DFT results

When MgTaO2 [C2/m] is calculated with r2SCAN meta-GGA, the density is 9.875 g/cm³, the mean distance to the nearest neighbour is 2.106 Å, the lattice constant a is 4.971 Å, the lattice constant b is 2.868 Å, the lattice constant c is 5.837 Å and the β of the conventional cell is 106.5 °.
When Ag2BeGeSe4 [Fmm2] is calculated with r2SCAN meta-GGA, the density is 5.523 g/cm³ and the mean distance to the nearest neighbour is 2.382 Å.